Q: What does DFT-r2SCAN give for a freestanding 3.02 nm thick membrane with (0001) surface orientation, made of hexagonal Os in P63/mmc (d = 14 ML, current parallel to [1-100], T = 300 K) (remark: not checked against measurements)?
A: The Sharvin conductance per width G_Sh/W at a Fermi-level offset of -0.2 eV is 48.1 G₀/nm, the Sharvin conductance per width G_Sh/W at a Fermi-level offset of -0.1 eV is 46.3 G₀/nm, the Sharvin conductance per width G_Sh/W at a Fermi-level offset of +0.1 eV is 47.5 G₀/nm and the Sharvin conductance per width G_Sh/W at a Fermi-level offset of +0.2 eV is 48.5 G₀/nm.

Q: What does PBEsol on rescaled r2SCAN geometries give for a freestanding 1.81 nm thick membrane with (110) surface orientation, made of tetragonal MoSi2 in I4/mmm (8 atomic layers thick, top surface covered by an ordered hydrogen overlayer at 5.6 atoms nm⁻², T = 300 K, current ∥ [1-10]) (remark: not checked against measurements)?
A: The ballistic conductance per unit width G/W is 5.95 G₀/nm, the ballistic electrical conductance divided by cross-section area is 0.255 ×10¹⁵ S/m², the per-area ballistic conductance ratio (G/A)/(G/A)_bulk is 2.10, the electrical conductivity normalized to the bulk value for the same constant relaxation time is 1.72 and the ballistic conductance relative to the clean film along the same crystal direction is 0.777.

Task: estimate the PBEsol on rescaled r2SCAN geometries result for a freestanding 0.95 nm thick membrane with (111) surface orientation, made of cubic Au in Fm-3m (d = 4 ML, current parallel to [10-1], T = 300 K) (remark: not checked against measurements).
Answer: Sharvin conductance per width G_Sh/W at a Fermi-level offset of -0.2 eV 11.5 G₀/nm, Sharvin conductance per width G_Sh/W at a Fermi-level offset of -0.1 eV 11.6 G₀/nm, Sharvin conductance per width G_Sh/W at a Fermi-level offset of +0.1 eV 11.8 G₀/nm and Sharvin conductance per width G_Sh/W at a Fermi-level offset of +0.2 eV 11.9 G₀/nm

Task: estimate the RPBE on rescaled r2SCAN geometries result for a freestanding 1.18 nm thick membrane with (001) surface orientation, made of tetragonal NbAs in I41md (thickness: 8 atomic layers, surfaces: nonequivalent, top termination: Nb, temperature: 300 K, current direction: less conductive in-plane <100>) (remark: not checked against measurements).
Answer: ballistic conductance per unit width G/W 4.24 G₀/nm, ballistic electrical conductance divided by cross-section area 0.277 ×10¹⁵ S/m², per-area ballistic conductance ratio (G/A)/(G/A)_bulk 5.17, electrical conductivity normalized to the bulk value for the same constant relaxation time 3.69 and percentage of ballistic conductance carried by majority-spin electrons 53 %